Computed values

We ran r²SCAN on SrRhPuO₆ (space group P3̄1c) and found that its modulus of the Pu atomic spin moment with SO coupling is 1.19 μB.